Computed values

crystal, space group, case, lab value, method, "theoretical direct gap Eg,dir [eV]"
altaite (PbTe), -, +2% isotropic strain within the (001) plane, "unstrained PbTe (rocksalt, Fm-3m): smallest direct gap = 0.32 eV (300 K, direct)", PBE0, 1.774
AlBN2, P-4m2, -3.6% biaxial strain in the (001) plane, -, HSE06@PBE, 4.801
ordered PbS0.25Se0.75, "Imma, No. 74", -, -, HSE03, 0.552
Ge1 N2 Zn1, "R3m, No. 160", -, "Ge1 N2 Zn1 (orthorhombic, Pna21): band gap = 3.3 eV (direct)", PBEsol0, 1.110